Simulation summary

When ZrHfN2 (P-6m2) is calculated with DFT (PBE), the mean atomic volume is 11.9 Å³/atom.